First-principles data

We ran HSE06 (partly with r²SCAN force constants) + T-matrix on a substitutional La atom (LaC) in cubic diamond (carbon) (charge -1) (remark: not checked against measurements; from a small supercell, whose images affect the defect strongly) and found that its lowest phonon scattering resonance frequency (sharp or broad) from phase-shift analysis is 4.3 THz.